## C (Fd-3m), Mg on C's site next to N on C's site
r2SCAN results
binding energy E$_b$ (> 0 is attractive) for (Mg$_{\mathrm{C}}$-N$_{\mathrm{C}}$)$^{+}$ from Mg$_{\mathrm{C}}^{0}$ + N$_{\mathrm{C}}^{+}$: 3.15 eV
binding energy E$_b$ (> 0 is attractive) for (Mg$_{\mathrm{C}}$-N$_{\mathrm{C}}$)$^{0}$ from Mg$_{\mathrm{C}}^{-}$ + N$_{\mathrm{C}}^{+}$: 3.92 eV
binding energy E$_b$ (> 0 is attractive) for (Mg$_{\mathrm{C}}$-N$_{\mathrm{C}}$)$^{-}$ from Mg$_{\mathrm{C}}^{2-}$ + N$_{\mathrm{C}}^{+}$: 4.69 eV

## diamond cubic Si (Fd-3m), N on Si's site next to Se on Si's site
r2SCAN results
binding energy E$_b$ (> 0 is attractive) for (N$_{\mathrm{Si}}$-Se$_{\mathrm{Si}}$)$^{+}$ from N$_{\mathrm{Si}}^{0}$ + Se$_{\mathrm{Si}}^{+}$: 2.38 eV
binding energy E$_b$ (> 0 is attractive) for (N$_{\mathrm{Si}}$-Se$_{\mathrm{Si}}$)$^{0}$ from N$_{\mathrm{Si}}^{0}$ + Se$_{\mathrm{Si}}^{0}$: 2.25 eV